DFT results

short-circuited Mo(110)/Hf<sub>0.5</sub>Zr<sub>0.5</sub>O<sub>2</sub>(001)/Mo(110) capacitor with a polar Pca2_1 film, 8 cation planes thick, ordered alloy, bcc Mo strained to fit the film, abrupt single-domain model, polarization counted from cubic fluorite, with Ti in place of the metal of the electrode's first plane at its top interface, polarized away from the top interface, planes counted from the interface that the polarization points away from by r2SCAN+rVV10 (remark: not checked against measurements) -> mean cation Bader charge in cation plane 1 2.26 e, mean cation Bader charge in cation plane 2 2.67 e, mean cation Bader charge in cation plane 3 2.67 e, mean cation Bader charge in cation plane 4 2.67 e, mean cation Bader charge in cation plane 5 2.67 e, mean cation Bader charge in cation plane 6 2.67 e
a shorted capacitor of polar (Pca21) Hf0.5Zr0.5O2 (001) between Ta-ended TaN(111) electrodes, 8 cation planes thick, ordered alloy, rock-salt TaN strained to fit the film, abrupt single-domain model, polarization counted from cubic fluorite, with 1/2 O added and 1/2 H added for each outermost cation at its top interface, polarized toward the top interface, planes counted from the interface that the polarization points away from by r2SCAN+rVV10 (remark: not checked against measurements; an electrode reconstructed) -> mean cation Bader charge in cation plane 1 2.30 e, mean cation Bader charge in cation plane 2 2.66 e, mean cation Bader charge in cation plane 3 2.67 e, mean cation Bader charge in cation plane 4 2.67 e, mean cation Bader charge in cation plane 5 2.67 e, mean cation Bader charge in cation plane 6 2.67 e
shorted thin-film capacitor of wurtzite-structured Al<sub>0.67</sub>Sc<sub>0.33</sub>N(0001) with Ti-terminated TiN(111) as top and bottom electrodes, 8 cation planes thick, ordered alloy with zigzag chains of the rarer cation, rock-salt TiN strained to fit the film, single domain, with 1/3 O added for each outermost cation at its top interface, polarized toward the top interface, planes counted from the interface that the polarization points away from by r2SCAN+rVV10 (remark: not checked against measurements; the electrode is strained by up to 5.6%) -> mean cation Bader charge in cation plane 1 2.14 e, mean cation Bader charge in cation plane 2 2.23 e, mean cation Bader charge in cation plane 3 2.23 e, mean cation Bader charge in cation plane 4 2.22 e, mean cation Bader charge in cation plane 5 2.22 e, mean cation Bader charge in cation plane 6 2.22 e
t-KNbO<sub>3</sub>(001) (space group P4mm) between Ru-terminated RuAl(001) electrodes in short circuit, 16 cation planes thick, ending in NbO2 below and KO above, CsCl-type RuAl strained to fit the film, abrupt single-domain model, polarized toward the top interface, planes counted from the interface that the polarization points away from by r2SCAN+rVV10 (remark: not checked against measurements; the electrode is strained by up to 5.8%) -> mean cation Bader charge in cation plane 1 2.54 e, mean cation Bader charge in cation plane 2 0.83 e, mean cation Bader charge in cation plane 3 2.86 e, mean cation Bader charge in cation plane 4 0.83 e, mean cation Bader charge in cation plane 5 2.86 e, mean cation Bader charge in cation plane 6 0.83 e
MFM capacitor of wurtzite-structure Al<sub>0.67</sub>Sc<sub>0.33</sub>N (0001) on Pt(111) and under Pd(111), with the electrodes shorted, 8 cation planes thick, ordered alloy with zigzag chains of the rarer cation, fcc Pt and fcc Pd strained to fit the film, abrupt single-domain model, polarized away from the top interface, planes counted from the interface that the polarization points away from by r2SCAN+rVV10 (remark: not checked against measurements) -> mean cation Bader charge in cation plane 1 2.22 e, mean cation Bader charge in cation plane 2 2.23 e, mean cation Bader charge in cation plane 3 2.23 e, mean cation Bader charge in cation plane 4 2.23 e, mean cation Bader charge in cation plane 5 2.23 e, mean cation Bader charge in cation plane 6 2.23 e
short-circuited MoN(0001)/Al<sub>0.86</sub>B<sub>0.14</sub>N(0001)/MoN(0001) capacitor with a wurtzite film and N-terminated electrodes, 8 cation planes thick, ordered alloy with zigzag chains of the rarer cation, NiAs-type MoN strained to fit the film, abrupt single-domain model, planes counted from the interface that the polarization points away from by r2SCAN+rVV10 (remark: not checked against measurements; the electrode is strained by up to 6.4%; an electrode reconstructed) -> mean cation Bader charge in cation plane 1 2.38 e, mean cation Bader charge in cation plane 2 2.37 e, mean cation Bader charge in cation plane 3 2.36 e, mean cation Bader charge in cation plane 4 2.36 e, mean cation Bader charge in cation plane 5 2.36 e, mean cation Bader charge in cation plane 6 2.36 e